DFT results

| Compound | Case | Theory | Nearest Rh neighbour distance from the Co solute [Å] | q_Bader of the Co solute [e] | Hirshfeld-partitioned magnetic moment of solute Co [Bohr magnetons] | Cobalt solute atomic volume from Voronoi analysis [Å^3] |
|---|---|---|---|---|---|---|
| cobalt at the Σ7 (321)[-111] symmetric tilt grain boundary in fcc rhodium | preferred segregation site, areal solute density 1/0.81 nm⁻² | r2SCAN meta-GGA | 2.41 | 0.41 | 2.10 | 13.2 |